DFT results

Co (space group Fm3̄m, cubic), interstitial N paired with Mn substituting for Co, 108-site supercell, 3.96 Å apart, sharing 1 host neighbour, N beside 6 Co by r²SCAN → relaxation volume change ΔV_rel on pairing 0.2 Å^3, largest displacement among the host lattice atoms 0.13 Å, Bader charge on Mn 0.50 e, minimum Mn-Co distance 2.45 Å, Mn off-site displacement 0.02 Å, Bader charge on N -1.21 e
GaAlSb₂ (space group P4̄m2, tetragonal), Cᵢ, an ordered alloy by DD-RSH-CAM (remark: a lower state may be missing; this method missed its lab check) → maximum stable charge state, q_max 1 e
SiC (space group F4̄3m, cubic), Al replacing Si at a full screw dislocation, Burgers vector 1/2⟨110⟩, line along ⟨110⟩, core structure: glide set, reconstructed with a double period, one defect per 12.3 Å of line by dielectric-dependent r2SCAN hybrid on r2SCAN geometries (remark: the same calculation in r2SCAN missed its lab check in Si) → dislocation binding energy of the defect with charge -1, positive if attractive 0.56 eV
amorphous In-Ga oxide (In:Ga = 1:2), In atom (bonded to 5 O; 3.64 Å from the defect) at an O vacancy holding two H (charge +2; as one H on metal and a hydroxyl; the missing O was bonded to 3 Ga; nearest metals Ga at 1.8 Å, Ga at 2.3 Å, Ga at 2.7 Å, Ga at 3.0 Å and Ga at 3.0 Å) by LAK on r2SCAN geometries (remark: such values missed their lab check, which had only other elements; a learned potential made the glass; the sign means little, as η is near 1) → nuclear quadrupole interaction constant C_Q(¹¹⁵In) 276 MHz